DFT results

[r2SCAN+D4] Li2Ba2PSb (P-6m2, #187), (11-20) facet, film 9.4 angstroms in thickness: electron affinity = 1.89 eV
[LDA] Sn4GeSe5 (I4), (100) surface, 13.9 Å film: electron affinity = 4.17 eV
[EV93] MgZn3O4 (P21/m), (010) surface, 7.5 Å film: electron affinity = 3.79 eV
[SCAN] AgGaP2Se6 (P-31c, #163), freestanding sheet, 2L: electron affinity = 4.53 eV
[HSE] Sr2AuN (R-3m, #166), (11-20) facet, film 5.7 angstroms in thickness: electron affinity = 2.69 eV
[r²SCAN] SnGeSeTe (R3m, #160), (010) facet, film 10.4 angstroms in thickness: electron affinity = 4.09 eV
[r²SCAN] In2GaAl2Sb5 (I-4m2, #119), (100) facet, film 6.7 angstroms in thickness: electron affinity = 4.60 eV
[TASK] GaAl4PSb4 (Imm2, #44), (100) facet, film 8.5 angstroms in thickness: electron affinity = 3.66 eV
[GGA-PBEsol] MgHgS2 (Pna21, #33), (010) facet, film 8.1 angstroms in thickness: electron affinity = 4.22 eV
[HSE12] Cd2HgSeTe2 (Cmc21, #36), (010) facet, film 7.8 angstroms in thickness: electron affinity = 3.81 eV
[HISS] Sr2RuH6 (Fm-3m, #225), (110) facet, film 8.0 angstroms in thickness: electron affinity = 1.86 eV
[rVV10] CaMnCl4 (P2/m), sheet, 1 layer: electron affinity = 4.58 eV
[optPBE-vdW] In2Ga2STe5 (Cm, #8), (010) facet, film 8.3 angstroms in thickness: electron affinity = 4.20 eV
[HSE03] AgBO2 (C2/c, #15), (100) facet, film 8.7 angstroms in thickness: electron affinity = 4.59 eV
[r²SCAN] Tl2Cu2HfSe4 (C2/m), (010) surface, 7.7 Å film: electron affinity = 3.94 eV
[GGA-PBEsol] LuSeO3F (P21/m, #11), (010) facet, film 6.9 angstroms in thickness: electron affinity = 2.61 eV
[GGA-PBEsol] Sr3SiO (Pnma), (100) surface, 7.1 Å film: electron affinity = 1.81 eV
[rev-vdW-DF2] Cd4ZnTe5 (Cm), (010) surface, 6.8 Å film: electron affinity = 3.84 eV
[LDA] baddeleyite-type TiO2, (010) facet, film 4.9 angstroms in thickness: electron affinity = 4.23 eV; vs lab value: TiO2 (phase not stated): electron affinity = 4.2 eV (approximate, solar cell photoanode)
[HISS+SOC] MgSbSe2I (C2/m, #12), (010) facet, film 8.1 angstroms in thickness: electron affinity = 3.88 eV
[r²SCAN] Sb2SeTe2, freestanding sheet: electron affinity = 4.55 eV
[TM] CuMoO4-III (P-1), (100) surface, 13.9 Å film (remark: not the ground state): electron affinity = 4.81 eV
[LDA] scheelite HfGeO4, (101) facet, film 13.2 angstroms in thickness: electron affinity = 3.08 eV
[HSE] Ba2CuP2O8, thin film exposing the (001) face, ≈13 Å thick, O → S substitution at the outermost O sites: electron affinity = 5.81 eV
[HISS] MgCdS2, thin film exposing the (010) face, ≈13 Å thick, Mg → Zn substitution at the outermost Mg sites: electron affinity = 4.46 eV
[HSE03] Cd2ZnSeTe2 (Cm, #8), (010) facet, film 8.8 angstroms in thickness: electron affinity = 3.68 eV
[GGA-PBEsol] Ba2OHI, thin film exposing the (100) face, about 12 Å thick, orientation given in the ordered crystal's axes, with calcium in place of the outermost barium: electron affinity = 1.91 eV
[r2SCAN+D3(BJ)-ATM] SrSnO3 (R-3c, #167), (11-20) facet, film 11.5 angstroms in thickness: electron affinity = 4.53 eV
[r2SCAN+rVV10] W3Mo2S6Se4 (Cm, #8), freestanding sheet, 1 monolayer: electron affinity = 3.98 eV
[GGA-PBEsol] Mo3S5Te, neutral missing sulfur atom (site 4 of 5) in a sheet, 27-atom supercell (remark: doubtful): electron affinity = 4.24 eV
[r²SCAN] LaSe2 (P21/c, #14), (001) facet, film 8.4 angstroms in thickness: electron affinity = 3.55 eV
[LDA] LiLuTe2 (P-3m1, #164), (11-20) facet, film 8.4 angstroms in thickness: electron affinity = 3.89 eV